DFT results

Calculations on a pair made of a substitutional silicon impurity at the gallium site and a substitutional nitrogen impurity at the oxygen site (Si_Ga–N_O) in GaInO₄Zn (P2/m) (Ga and Zn ordered in rows, charge 0, C1 symmetry, local vibrational mode: the highest of 4, shared by the defect's N and Si) with DFT (r2SCAN) (remark: its lab check passed, but had no case like this) yield a harmonic wavenumber of 914 cm-1, a harmonic wavenumber (³⁰Si in place of ²⁸Si at the defect's Si) of 905 cm-1 and a harmonic wavenumber (¹⁵N in place of ¹⁴N at the defect's N) of 894 cm-1.
With DFT (r2SCAN), we obtain for Sn on Si's site next to interstitial H in α-quartz SiO2 (P3221) (charge -1, C1 symmetry, atom: the defect's H, with 1 O as neighbours) a single-atom (Einstein) wavenumber (stiffest axis, with all other atoms held) of 3072 cm-1, a single-atom (Einstein) wavenumber (middle axis, with all other atoms held) of 1002 cm-1 and a single-atom (Einstein) wavenumber (softest axis, with all other atoms held) of 840 cm-1.